Calculated properties

Crystal, Space group, System, Functional, Remark, Result
(010) monoclinic LiSbS surface, No. 11, 15.2 Å film, PET-MAD-S 1.6 (machine-learned potential), "doubtful: the cells may differ in a second way, such as a distortion that only some of them made, so their differences needn't come from the stated change", γ_surf 0.40 J/m2
RuCoCuAl, F-43m, "(110) surface, 6.1 Å film", HSE, doubtful: the cell's symmetry or starting geometry may have kept it from a lower structure, vacuum work function 4.60 eV
rhombohedral Li4OsH6, No. 167, "neutral Os vacancy, 44-atom cell", PBEsol+SOC, "doubtful: the moment doesn't fit the electron count, so bands are partly filled on this k-mesh", total magnetic moment per cell 1.422 μB; max. atomic spin moment m_s 0.442 μB; highest atom-resolved orbital moment m_L in absolute value 0.496 μB
MgY2Sc, -, "(110)-oriented film, about 7 Å thick, with Al for the outermost Mg", HSE, -, density of states within about 0.2 eV of the Fermi energy 0.641 states/eV per atom
orthorhombic DySI, No. 59, -, HISS, not the ground state, net spin moment 1.67 Bohr magnetons per atom
orthorhombic MnCoZn2, No. 47, -, r²SCAN, -, net spin moment 1.20 Bohr magnetons per atom
(110) tetragonal Co5Pd surface, No. 123, 7.2 Å film, GGA-PBEsol, -, net spin moment 1.50 Bohr magnetons per atom
orthorhombic RuCoNiCu2Al5, No. 38, -, DFT-LDA, -, density of states within about 0.4 eV of the Fermi energy 0.337 states/eV per atom; max. atomic spin moment m_s 0.000 μB
tetragonal In4PAs2Sb, No. 111, "neutral antisite Sb on the As sublattice, 32-atom cell, from the pure elements", GGA-PBEsol, -, energy of formation 0.31 eV
hexagonal Cu3Sn2Bi, No. 194, -, r²SCAN, -, cell parameter a 4.230 angstrom; unit-cell edge length c 15.14 angstrom; ρ 9.017 g/cm^3; average nearest-neighbor distance ⟨d_NN⟩ 2.605 angstrom; separation of the closest pair of atoms 2.474 angstrom
triclinic K2Sn4SeS7, No. 1, -, HSE, -, ρ 3.291 g/cm^3; average nearest-neighbor distance ⟨d_NN⟩ 2.519 angstrom; cell parameter a 6.331 angstrom; lattice constant b 7.311 angstrom; unit-cell edge length c 9.844 angstrom; ⟨d_NN⟩ for Se 2.543 angstrom
orthorhombic SrYCuS3, No. 63, "neutral antisite Sr on the Y sublattice, 36-atom cell", r²SCAN, -, computed width of the largest electronic gap close to E_F 1.696 eV; computed energy gap between occupied and unoccupied states 0.000 eV
orthorhombic Zn3HgSe2Te2, No. 38, -, GGA-PBEsol, -, bulk elastic modulus 53 GPa
tetragonal TaFe4Al3, No. 123, -, HSE, -, computed bandgap energy 0.00 eV
ScAgTe2, P-421m, "(100) surface, 13.4 Å film", HSE, -, "computed direct gap E_g,dir 1.161 eV"
TiV2Se6, -, "Bi replacing vanadium in a sheet, 1 in 6", GGA-PBEsol, -, cell parameter a 3.438 angstrom; lattice constant b 17.86 angstrom; out-of-plane distance between the outermost atoms 3.291 angstrom; mean dopant–neighbour distance over the 6 closest atoms 2.765 angstrom; per-atom area change ΔA/A_0 6.314 %